Cd₃InPt₄La₂ (P4̄m2) was studied in AM05 (remark: doubtful), where its near-Fermi-level density of states (DOS, window half-width ≈ 0.2 eV) equals 0.548 states/eV per atom.

Within PET-OMat-S (machine-learned potential), NaCuFeTeSe (P3m1) is found to have a stiffness matrix element C44 of 14.64 GPa, a Hill-averaged Poisson ratio of 0.308, a polycrystalline P-wave velocity of 3.330 km s⁻¹, a S-wave velocity of the polycrystalline material of 1.754 km s⁻¹ and a Debye temperature derived from elastic moduli of 207.3 K.

Cu₆Pt (Fmmm) was studied in PBEsol, where its near-Fermi-level density of states (DOS, window half-width ≈ 0.2 eV) equals 0.323 states/eV per atom.

Within AM05, InAuCu₂ (P4/mmm) is found to have a formation enthalpy of -0.1 eV atom⁻¹.